Calculated properties

Q: What does r²SCAN give for Mg2Zr2C (R-3m)?
A: The mean Bader charge on magnesium atoms is -0.11 e, the mean Bader charge on zirconium atoms is 1.23 e and the mean Bader charge on carbon atoms is -2.23 e.

Task: estimate the r²SCAN result for Sr2NiSn3 (Fmmm, #69).
Answer: worst-axis resistivity scaling figure of merit ρ_0 × λ 48.4 ×10⁻¹⁶ Ω m²

Q: What does r2SCAN+SOC give for Li4BaN2 (I41/amd, #141)?
A: The valence-band spin splitting is 0.00 meV, the linear-in-k valence-band spin-splitting parameter is 0.00 eV Å, the conduction band spin-splitting energy is 0.00 meV and the CB spin-splitting coefficient α is 0.00 eV Å.

Q: What does r²SCAN give for FeRh5Ga2 (I4/mmm, #139)?
A: The principal EFG component V_zz at the Fe site is -0.91 ×10²¹ V/m², the Fe quadrupolar asymmetry parameter η_Q is 0.00, the principal EFG component V_zz at the Ga site is -3.21 ×10²¹ V/m², the Ga quadrupolar asymmetry parameter η_Q is 0.00, the Ga quadrupolar coupling constant C_Q (absolute value) is 13.3 MHz and the frequency of the uppermost Ga NQR line is 6.64 MHz.

Q: What does r²SCAN give for CeMgPt (P-62m, #189)?
A: The N(E_F) with SOC is 1.27 per eV per atom.

Task: estimate the r²SCAN result for Li11GeAs5 (Cm).
Answer: ΔE_f -0.71 eV per atom

Task: estimate the r²SCAN result for Sr2Au6AlSi (R-3m).
Answer: worst-axis resistivity scaling figure of merit ρ_0 × λ 28.6 ×10⁻¹⁶ Ω m²

Q: What does r²SCAN give for Y2WCrC3 (Cm, #8)?
A: The bulk modulus B is 151 GPa.